According to DFT-r2SCAN, a neutral Pd-on-Sc antisite in Mg2Sc3Pd3 [P63/mcm] (32-atom cell) has an electronic density of states near the Fermi level (within about 0.4 eV) of 0.653 states/eV per atom.